{"compound": "F2 + bare siloxane-terminated α-quartz SiO2(0001) system", "system": "adsorbed as the whole molecule, 0.70 per square nanometre", "method": "r2SCAN+rVV10", "shortest nonbonded distance from F of the adsorbed species to O of the substrate surface [Å]": 2.78, "largest change in F-F bond length on adsorption [Å]": 0.002}